Computed values

MgGaP2C2 (space group Pmm2) by DFT-PBEsol -> crystal density 2.925 g cm⁻³, mean nearest-neighbour (NN) spacing 1.915 angstrom, unit-cell parameter a 2.580 angstrom, lattice constant b 4.409 angstrom, length of lattice vector c 8.982 angstrom, mean bond length between the Ga site and its 6 nearest neighbours 2.584 angstrom
MnFePdNi5 (space group P4/mmm) by DFT-PBEsol -> crystal density 9.345 g cm⁻³, mean nearest-neighbour (NN) spacing 2.467 angstrom, unit-cell parameter a 3.580 angstrom, length of lattice vector c 7.081 angstrom, mean bond length between the Pd site and its 12 nearest neighbours 2.571 angstrom
BiLaO3 (space group Pmm2) by PBE+D3(BJ) -> crystal density 7.219 g cm⁻³, mean nearest-neighbour (NN) spacing 2.331 angstrom, unit-cell parameter a 3.854 angstrom, lattice constant b 4.031 angstrom, length of lattice vector c 5.861 angstrom, mean bond length between the La site and its 6 nearest neighbours 2.416 angstrom
zinc-blende ZnS, uniaxial [110] strain of -0.8% by DFT-PBE -> crystal density 4.008 g cm⁻³, mean nearest-neighbour (NN) spacing 2.356 angstrom, smallest first-neighbour distance of zinc 2.356 angstrom, maximum first-shell Zn–neighbour separation r_max 2.360 angstrom, mean strain normal to the load axis 0.232 %; vs measured: unstrained ZnS (α, cubic, F-43m): density = 4.09 g/cm³ (293 K)
Sr2TiSnO6 (space group P4/mmm) by DFT-PBE -> crystal density 5.562 g cm⁻³, mean nearest-neighbour (NN) spacing 2.155 angstrom, unit-cell parameter a 5.687 angstrom, length of lattice vector c 4.041 angstrom, mean bond length between the Sr site and its 12 nearest neighbours 2.849 angstrom
AlBP2 (space group P-6m2) by PBE+D3(BJ) -> crystal density 2.119 g cm⁻³, mean nearest-neighbour (NN) spacing 2.094 angstrom, unit-cell parameter a 3.628 angstrom, length of lattice vector c 6.857 angstrom, mean bond length between the P site and its 3 nearest neighbours 2.094 angstrom
LiScO2 (space group P4_12_12) by DFT-PBEsol -> crystal density 2.723 g cm⁻³, mean nearest-neighbour (NN) spacing 1.959 angstrom, unit-cell parameter a 5.575 angstrom, length of lattice vector c 6.584 angstrom, mean bond length between the Sc site and its 4 nearest neighbours 1.976 angstrom
Sb3AgSn (space group Cm) by DFT-PBEsol -> crystal density 8.076 g cm⁻³, mean nearest-neighbour (NN) spacing 3.009 angstrom, unit-cell parameter a 5.241 angstrom, lattice constant b 3.863 angstrom, length of lattice vector c 12.03 angstrom, lattice parameter β (conventional cell) 92.39 °
ScAlAs2 (space group Pnma) by DFT-PBEsol -> crystal density 4.809 g cm⁻³, mean nearest-neighbour (NN) spacing 2.599 angstrom, unit-cell parameter a 5.467 angstrom, lattice constant b 5.318 angstrom, length of lattice vector c 10.54 angstrom, minimum distance from Al to any other atom 2.570 angstrom
Cs2AgAuI3Cl3 (space group Amm2), Amm2 chemical order, 67% hetero-pairs by DFT-PBE -> crystal density 4.494 g cm⁻³, mean nearest-neighbour (NN) spacing 2.784 angstrom, unit-cell parameter a 11.66 angstrom, lattice constant b 12.06 angstrom, length of lattice vector c 11.11 angstrom
Pb2CGe (space group R3m) by DFT-PBEsol -> crystal density 8.424 g cm⁻³, mean nearest-neighbour (NN) spacing 2.408 angstrom, unit-cell parameter a 4.043 angstrom, length of lattice vector c 20.85 angstrom, avg. 1NN shell distance (Pb site) 2.386 angstrom
anti-ReO3 Cu3N, uniaxial [001] strain of -3.6% by DFT-PBEsol -> crystal density 6.409 g cm⁻³, mean nearest-neighbour (NN) spacing 1.865 angstrom, smallest first-neighbour distance of nitrogen 1.825 angstrom, maximum first-shell N–neighbour separation r_max 1.906 angstrom, mean strain normal to the load axis 0.682 %; vs measured: unstrained Cu3N (D0_9, Pm-3m): density = 5.84 g/cm³
CaSnO3 (space group R3m) by DFT (LDA) -> crystal density 5.327 g cm⁻³, mean nearest-neighbour (NN) spacing 2.062 angstrom, unit-cell parameter a 5.621 angstrom, length of lattice vector c 7.067 angstrom, minimum distance from Sn to any other atom 1.984 angstrom; vs measured: CaSnO3 (perovskite type, Pnma): density = 5.572 g/cm³ (X-ray cell volume)
Al2AsSbO8 (space group P222) by PBE+D3(BJ) -> crystal density 3.449 g cm⁻³, mean nearest-neighbour (NN) spacing 1.802 angstrom, unit-cell parameter a 5.074 angstrom, lattice constant b 5.380 angstrom, length of lattice vector c 6.678 angstrom, mean bond length between the Sb site and its 4 nearest neighbours 1.926 angstrom
HfNbO4 (space group I-4m2) by DFT-PBE -> crystal density 6.733 g cm⁻³, mean nearest-neighbour (NN) spacing 2.054 angstrom, unit-cell parameter a 3.995 angstrom, length of lattice vector c 10.37 angstrom, mean bond length between the Nb site and its 6 nearest neighbours 2.063 angstrom
ordered Sc0.5Ga0.25Al0.25N (space group Imm2) by DFT-PBEsol -> crystal density 4.946 g cm⁻³, mean nearest-neighbour (NN) spacing 2.082 angstrom, unit-cell parameter a 4.361 angstrom, lattice constant b 4.370 angstrom, length of lattice vector c 17.10 angstrom